Crystal	Space group	Theory	Result	measured
orthorhombic LaRhS3	Pnma	r²SCAN+rVV10	density 5.80 g/cc; energy relative to competing phases 2 meV atom⁻¹; cohesive energy 5.45 eV/atom	-
trigonal BaCu2GeS4	P3_121	r2SCAN	density 4.46 g/cc; energy relative to competing phases -3 meV atom⁻¹; cohesive energy 4.15 eV/atom	BaCu2GeS4 (trigonal): density = 4.432 g/cm³ (single crystal, calculated from X-ray cell)
tetragonal NaLa5Te8	I-4	r2SCAN	density 6.27 g/cc; energy relative to competing phases 4 meV atom⁻¹; cohesive energy 4.60 eV/atom	-
L12 VPt3	-	r2SCAN	density 17.83 g/cc; energy relative to competing phases -22 meV atom⁻¹; cohesive energy 5.95 eV/atom; DOS(EF) 0.95 per eV per atom	-
tetragonal Y4P3Se	I4/mmm	r2SCAN	density 4.74 g/cc; energy relative to competing phases 9 meV atom⁻¹; cohesive energy 5.62 eV/atom; DOS(EF) 0.20 per eV per atom	-
monoclinic Na2BeSiO4	P2_1/c	r2SCAN	density 2.85 g/cc; energy relative to competing phases -19 meV atom⁻¹; cohesive energy 5.43 eV/atom	-
DyAlO3	Pnma	r²SCAN0	density 7.92 g/cc; energy relative to competing phases -16 meV atom⁻¹	density = 7.702 g/cm³ (perovskite, from unit-cell volume)
Sr6CdHf(BO3)6	R-3	r2SCAN	density 4.83 g/cc; energy relative to competing phases -2 meV atom⁻¹; cohesive energy 6.33 eV/atom	-